Simulation summary

formula	symmetry	functional	calculated direct band gap [eV]
Zn$_3$Hg$_3$Mg$_2$Se$_8$	P3m1, no. 156	B1WC	0.856